Compound & Space group & System & Theory & Result \\
\hline
YSc$_3$Ni$_4$ & R-3m & - & PET-OMat-S (machine-learned potential) & lowest optical phonon at the zone centre (negative if imaginary) 91.65 cm⁻¹ \\
hP12-WB2 & P63/mmc & Se substituting for B (site 3 of 3), 1 in 32 & PET-MAD-S 1.6 (machine-learned potential) & substitution energy 4.64 eV \\
Sc$_3$SnCN & P-3m1 & - & HSE06 & density of states within about 0.4 eV of the Fermi level 0.289 states/eV per atom \\
CaLaCo$_4$Ge$_4$ & P4/mmm & (101) slab, 11.1 Å thick & r2SCAN & mean distance to the nearest neighbour 2.402 Å; distance between the film's outermost nuclei 10.31 Å; shortest distance between two atoms 2.167 Å \\